[r2SCAN] the coincidence interface of Al3Sc(111) with N-terminated WC-type TaN(0001), matched at 1:4 surface cells, rotated by 0°, TaN strained by -1.6% and -1.6% (remark: an idealized interface): nearest-neighbour Al–N distance across the interface = 2.01 Å, nearest-neighbour Al–Ta distance across the interface = 3.06 Å, nearest-neighbour Sc–N distance across the interface = 2.17 Å, nearest-neighbour Sc–Ta distance across the interface = 3.20 Å